Simulation summary

Compound  Case  Theory  Remark  Specific surface energy (mean of both faces) [J/m^2]  E_rel (reference: bulk monoclinic P21/c) [meV per cation]  Parent bulk phase energy with the monoclinic (P21/c) bulk set to zero [meV per cation]  Absolute difference in E_vac between the top and bottom surfaces [eV]
freestanding HfO2 membrane with (110) faces and 6 cation layers, derived from the polar oIII polymorph (Pca2_1)  bulk polarization along c, pristine surfaces  r2SCAN on r2SCAN+rVV10 geometries  not checked against measurements  1.81  747.0  61.7  0.00